First-principles data

When CCaMn (P42/nnm, #134) is calculated with DFT (r2SCAN), the calculated band gap is 0.00 eV.
We ran hybrid DFT (HSE06) on F3HgTl (Pm-3m, #221) and found that its calculated band gap is 3.24 eV.
We ran r2SCANh on CuS7SiY3 (P63, #173) and found that its calculated band gap is 2.70 eV.
We ran hybrid DFT (HSE06) on Nb3O10Ra2Rb (P1, #1) and found that its calculated band gap is 3.65 eV.
We ran hybrid DFT (HSE06) on BaHInO2 (P4/mmm, #123) and found that its calculated band gap is 2.03 eV.
When BBe2F2LiO3 (C2, #5) is calculated with DFT (r2SCAN), the calculated band gap is 6.63 eV.
We ran hybrid DFT (HSE06) on In2NaSe4Tl (P-6m2, #187) and found that its calculated band gap is 1.13 eV.
We ran HSEsol on CsLuS4Si (P212121, #19) and found that its calculated band gap is 3.95 eV.
When Cs3F4O5V2 (P1, #1) is calculated with DFT (r2SCAN), the calculated band gap is 2.45 eV.
We ran DD-r2SCANH with spin-orbit coupling on Cs2F6Ge (Fm-3m, #225) and found that its calculated band gap is 12.70 eV.
We ran hybrid DFT (HSE06) on AlB2InO6 (R-3, #148) and found that its calculated band gap is 6.00 eV.
We ran hybrid DFT (HSE06) on O5TlV2 (P4/n, #85) and found that its calculated band gap is 3.09 eV.
When Cl4KNbO (C2, #5) is calculated with r2SCAN+rVV10, the calculated band gap is 2.82 eV.
We ran HSE06+D3 on Po2TeY2 (R-3m, #166) and found that its calculated band gap is 0.80 eV.
Measurements on K2S5Sn2 (C2/c) find a band gap of 2.36 eV (monoclinic). When K2S5Sn2 (C2/c, #15) is calculated with r2SCAN+rVV10, the calculated band gap is 1.88 eV.
When Hf2LuNaO6 (Pmc21, #26) is calculated with hybrid DFT (HSE06), the calculated band gap is 6.57 eV.